Formula	Symmetry	Case	Functional	Result
BaTiO(TeO3)2	Ama2	-	DD-r2SCANH with spin-orbit coupling	calculated electronic band gap 3.7 eV
LaCrOS2	Pnma	-	r2SCAN	shear elastic modulus 53 GPa; E 134 GPa
perovskite SrOsO3	Pnma	-	r2SCAN, with independent particles	extinction coefficient k of the film at 193 nm 0.80; film RI at 193 nm 2.28; thickness for OD 3 at 193 nm 130 nm
Li2HgSnTe4	I-42m	temperature: 600, bands: hse06, carriers: electrons, doping: 19	perturbation theory (r2SCAN)	ε_inf specified in the AMSET settings 8.2
Mg3Ga8Se9S6	P1	element: Mg	a learned potential, harmonic, on a structure that the potential relaxed and DFT didn't	MLIP-predicted lowest ω_opt(Γ) (< 0 if imaginary) 38 cm^-1; maximum phonon frequency at Γ from a machine-learned interatomic potential (no NAC) 424 cm^-1; phonon ω_min over cell-doubling q (ML potential, < 0 if imaginary) 20 cm^-1; wavenumber of the largest imaginary mode from a machine-learned force field (written as negative, 0 if absent) 0 cm^-1; maximum phonon frequency (machine-learning potential) 436 cm^-1; MLIP-predicted mean phonon wavenumber 199 cm^-1
Al6TeO12	P-1	(01-1) face	r2SCAN	E_surf 1.3 J m⁻²
CsRbZn2MnTe4	Ima2	-	r2SCAN+rVV10	bulk modulus B0 22 GPa
Zn4Sn3TaN8	Cm	-	r2SCAN	bulk modulus B0 144 GPa